First-principles data

Formula & Symmetry & System & Method & Remark & Energy of substitution [eV] \\
\hline
Ga1 Rh2 V1 & P4/mmm & Au atom occupying a Rh lattice site ($\mathrm{Au_{Rh}}$), 1/16 substitution & hybrid DFT (HSE06) & doubtful: the cells may differ in a second way, such as a distortion that only some of them made, so their differences needn't come from the stated change & 1.21 \\
AcAlS3 & C2/m & Cl substituting for S (next to 2 Al), 1 in 18 & r2SCAN+rVV10 & - & 1.27 \\